{"compound": "calcium zinc oxysulfide (CaZnOS)", "space_group": "P63mc", "method": "rVV10", "volume [Å³/atom]": 17.7}